ZnO:Ce (P6₃mc) with [Ce] = 8.8×10²⁰ cm⁻³ (2.08% of Zn sites), periodic array of neutral dopants, at the undoped r2SCAN lattice, site symmetry m, no spin-orbit coupling
functional: r2SCAN meta-GGA
remark: not checked against measurements; another form is close in energy, and other methods may prefer it; the relaxation didn't fully converge
mean energy of the second-lowest majority-spin Ce f level in the conduction band (above the valence band edge): 3.28 eV
bottom of the second-lowest majority-spin Ce f level in the conduction band (above the valence band edge): 3.06 eV
top of the second-lowest majority-spin Ce f level in the conduction band (above the valence band edge): 3.47 eV
filling of the second-lowest majority-spin Ce f level in the conduction band: 0.0 %
share on Ce of the second-lowest majority-spin Ce f level in the conduction band: 81 %